{"formula": "monoclinic zirconium oxide", "sg": "P21/c, no. 14", "case": "N_O–V_O center, charge 0, spin 1/2, on the O site with 4 Zr at a mean 2.21 Å and the O site with 3 Zr at a mean 2.09 Å, about C1 symmetry, nucleus: Zr with 5 O at 2.09 to 2.18 Å and 1 N at 2.12 Å, 4.14 Å from the atom with the most spin", "xc": "HSE06 hybrid DFT", "remark": "hardly checked against measurements for such a metal; much of the isotropic part may be the PAW potential's error; the isotropic part is numerically unsure by about 3 MHz; the orbital term is left out, and may be large; the isotropic part lacks core polarization", "smallest-magnitude principal value of the ⁹¹Zr hyperfine tensor [MHz]": -22.0, "zirconium-91 principal hyperfine coupling (intermediate in magnitude) [MHz]": -28.0, "largest-magnitude principal value of the ⁹¹Zr hyperfine tensor [MHz]": -45.9}